Calculated properties

- MnFeGa (space group Pnma): r2SCAN meta-GGA volume 13.2 Å3/atom
- NiCr<sub>2</sub>S<sub>4</sub> (space group No. 12): r2SCAN meta-GGA volume 16.1 Å3/atom
- CuMg<sub>2</sub>GaSe<sub>4</sub> (space group No. 82): r2SCAN meta-GGA volume 23.9 Å3/atom
- Nb<sub>2</sub>AuAl<sub>3</sub> (space group No. 123): r2SCAN meta-GGA volume 16.5 Å3/atom